Compound  Space group  Method  Result
EuAlSn  #194  r²SCAN  saturation magnetisation μ_0M_s 1.02 T; spin polarization at EF 67 %
Mn5As4  #36  r²SCAN  V/N 17 Å^3/atom
BC9N2Br2Cl5F2  #2  r2SCAN+rVV10  me* at 17° from b 4.5 mₑ; effective electron mass at 18° to the a* axis 15 mₑ; effective mass of electrons at an angle of 13° to the normal of the ab plane 20 mₑ
Hf3Ir2Ga3  P-62m  r²SCAN  resistivity × MFP, worst axis 28.8 ×10⁻¹⁶ Ω m²
SrPuF5  C2/c  r2SCAN shifted to the HSE06 gap  direct absorption edge (α = 1 μm⁻¹) 3.43 eV; theoretical excess of the optical onset over the energy gap 0.01 eV; direct absorption edge (α = 10 μm⁻¹) 6.24 eV; direct contribution to the absorption coefficient at 589 nm 0.00 per μm; η_max of an ideal 0.5 μm thick solar cell (direct transitions only) 0.9 %
La2AgAuSn2  #156  r²SCAN  bulk elastic modulus 70 GPa
BaZn2In2  #139  r²SCAN  small-sphere absorption in water over the 400–700 nm range 16 μm²/μm³; small-sphere absorption in water over the 700–1350 nm range 7.1 μm²/μm³
MnFePd4  #65  r²SCAN  11 component of the elastic stiffness tensor in Voigt notation 214 GPa; 12 component of the elastic stiffness tensor in Voigt notation 144 GPa; 13 component of the elastic stiffness tensor in Voigt notation 118 GPa; 22 component of the elastic stiffness tensor in Voigt notation 210 GPa; 23 component of the elastic stiffness tensor in Voigt notation 149 GPa; 33 component of the elastic stiffness tensor in Voigt notation 217 GPa
HfRhPtGa  #119  r²SCAN  imaginary part of the interband dielectric function at 0.5 eV 48; imaginary part of the interband dielectric function at 0.75 eV 33; imaginary part of the interband dielectric function at 1 eV 21; imaginary part of the interband dielectric function at 1.25 eV 25; imaginary part of the interband dielectric function at 1.5 eV 25; imaginary part of the interband dielectric function at 2 eV 26
Ag2CdSiTe3Se  #8  GW (G0W0@r2SCAN)  theoretical energy band gap 1.2 eV
La3Ni2Rh6Pt  R-3m  r²SCAN  unscreened plasma frequency 3.04 eV; square root of the mean-square Fermi velocity 3.23 ×10⁵ m/s; interconnect figure of merit ρλ 18.2 ×10⁻¹⁶ Ω m²; smallest intraband plasma frequency 2.66 eV; max. plasma freq. 3.21 eV; ρλ product along the best axis 17.2 ×10⁻¹⁶ Ω m²
Ti6Si2B  #189  r²SCAN  ΔHf -0.7 eV atom⁻¹
RbBiIn2I6  R3  r2SCAN+rVV10  magnitude of e²qQ/h at the Bi site 7.51 MHz; highest Bi NQR frequency 1.25 MHz
KPb2YBr8  #10  r2SCAN+rVV10  Vzz(Y) 1.66 ×10²¹ V/m²; asymmetry parameter η of the Y EFG tensor 0.33
Cu2AsSe2S  #36  r²SCAN  V/N 22 Å^3/atom
CaSn4Te5  #71  r2SCAN+rVV10  number of electrons in occupied 5s states per Sn atom 1.9; occupied Sn 5s band centre relative to the VBM -6.46 eV; number of electrons in occupied 5p states per Sn atom 1.9; number of electrons in occupied 5s states per Te atom 1.8; occupied Te 5s band centre relative to the VBM -11.61 eV; number of electrons in occupied 5p states per Te atom 4.5
EuGeN2  #122  r2SCAN shifted to the HSE06 gap  ordinary-ray index of refraction at a wavelength of 589 nm 2.75; real part of the refractive index for E ∥ c at 589 nm 2.54
MgMnGa2O6  #146  r2SCAN+U  bulk elastic modulus 206 GPa
Ti5ZnGa3  #193  r²SCAN  number of electrons in occupied 3d states per Ti atom 3.0; centre of gravity of the occupied Ti 3d states with respect to the Fermi energy -1.34 eV; number of electrons in occupied 3d states per Zn atom 9.9; centre of gravity of the occupied Zn 3d states with respect to the Fermi energy -7.56 eV; number of electrons in occupied 4s states per Ga atom 1.2; centre of gravity of the occupied Ga 4s states with respect to the Fermi energy -6.66 eV
Fe2IrBr8  #8  HSE  theoretical energy band gap 1.6 eV
Ta2Pd8Ga  #71  r²SCAN  imaginary part of the interband dielectric function at 0.5 eV 33; imaginary part of the interband dielectric function at 0.75 eV 26; imaginary part of the interband dielectric function at 1 eV 27; imaginary part of the interband dielectric function at 1.25 eV 29; imaginary part of the interband dielectric function at 1.5 eV 25; imaginary part of the interband dielectric function at 2 eV 30
InGaThCl6  #163  r²SCAN  r2SCAN band gap without spin-orbit coupling 3.45 eV
SbPoCl  P63mc  r2SCAN+rVV10 shifted to the HSE06 gap  theoretical excess of the optical onset over the energy gap 0.68 eV; direct absorption edge (α = 10 μm⁻¹) 2.10 eV; direct contribution to the absorption coefficient at 589 nm 10 per μm; η_max of an ideal 0.5 μm thick solar cell (direct transitions only) 17.3 %
La2YP3  #164  r2SCAN+rVV10  La 5d PDOS at EF (states/eV/La atom) 0.029; La 4f PDOS at EF (states/eV/La atom) 0.011; Y 4d PDOS at EF (states/eV/Y atom) 0.024; P 3p PDOS at EF (states/eV/P atom) 0.047